With rev-vdW-DF2, we obtain for an ordered monolayer of C6H6O (R-OH → RO* + ½ H2, R = phenyl) on bare Pt(111) surface (packing density 5 molecules/nm², 2 per supercell) (remark: this kind of calculation missed its lab check; such changes were mostly too negative) a work function change upon coating of -1.70 eV.
With r2SCAN+rVV10//rev-vdW-DF2, we obtain for CH3CHOH(ads) on Ru(0001) at a preadsorbed dmpd coverage of 1.3 nm⁻² (1.59 nm² cell, dmpd: 2,4-dimethylpentadienyl) (remark: the same calculation in rev-vdW-DF2 missed its lab check on clean surfaces) a reaction energy to form it from the gases CH4, H2O and H2 of 1.37 eV.
With LAK on r2SCAN geometries, we obtain for a Ga atom (bonded to 4 O; 3.83 Å from the defect) at an O vacancy with one H 2.3 Å away (charge -1; as H on metal; the missing O was bonded to 3 In; the metals nearest to the vacant site are In at 1.5 Å, In at 1.9 Å, In at 2.3 Å, In at 3.1 Å and In at 3.5 Å) in In-Ga-Zn oxide (amorphous, 10:1:1 metal atomic ratio) (remark: such values missed their lab check; a learned potential made the glass; it may ionize in a larger cell; metals trap two of the electrons, and in HSE06 such forms are almost never as stable as charge +1; the sign means little, as η is near 1) a ⁷¹Ga NMR quadrupolar coupling parameter C_Q of 14.1 MHz.
With HSE06 (relaxed in HSE06), we obtain for O interstitial in amorphous In2O3 (at a site where it rests at charge 0 as a peroxide ion, with O bonded to In at 2.20 Å, In at 2.49 Å, In at 2.58 Å, In at 2.65 Å, and O bonded to In at 2.21 Å, In at 2.27 Å, In at 2.31 Å) (remark: a learned potential made the glass; not checked against measurements, and a related check on crystals missed; one site in one model; a lower form of another sort isn't counted) a defect correlation energy U_eff of -1.19 eV.
Calculations on Zn on Al's site next to interstitial H in alpha-Al2O3 (space group R-3c) (in its lowest form at each charge) with r2SCAN meta-GGA (remark: the supercell may bias an open shell's anisotropy; not checked against measurements) yield a lowest of the three principal elastic dipole components, charge +2, Fermi level pinned to the VBM (positive = lattice dilation) of 10.9 eV, an intermediate principal value of the elastic dipole tensor (positive = expansive) for charge state +2, Fermi level at the VBM of 14.0 eV and a largest elastic dipole eigenvalue at charge +2, Fermi energy at the valence-band maximum (positive if the lattice expands) of 24.8 eV.
Calculations on a 6-atom Sn cluster on α-cristobalite SiO2(101) with 2.4 OSiMe3 and 2.4 OH per nm² (lowest form found, unreacted with the surface) with GGA-PBEsol (remark: the same calculation in r2SCAN+rVV10 missed its lab check; may include a change of the surface itself; the program warned about an electronic state) yield an average binding energy per atom of the supported cluster, free-atom reference (positive = bound) of 2.92 eV.
With r2SCAN on r2SCAN+rVV10 geometries, we obtain for a surface Ta atom (bonded to 2 H and 10 Ta, and to Si of the adsorbate; 0.2 Å above the adsorbate-free surface's top heavy atom) beside the adsorbed product of the step SiH4 → SiH3* + H* on clean Ta(110) surface (θ = 0.81 nm⁻²) (remark: the product may have lower forms) a ground-state q_Bader(Ta) of 0.48 e and a final-state partial charge on Ta from Bader analysis, including the charge of the core hole of -0.28 e.
With r2SCAN on HSE06 geometries, we obtain for the (Ca_Al + Zn_Al) complex in Al1 N1 (charge -1, spin 1/2, about Cs symmetry, nucleus: N with 4 Al at 1.86 to 1.91 Å, 2.79 Å from the atom with the most spin, mean of 2 alike) (remark: in a test radical the isotropic part was over 25% off the all-electron value) a ¹⁴N Fermi contact hyperfine constant of 3.75 MHz and a ¹⁴N anisotropic hyperfine constant b (A∥ = a + 2b) of 2.44 MHz.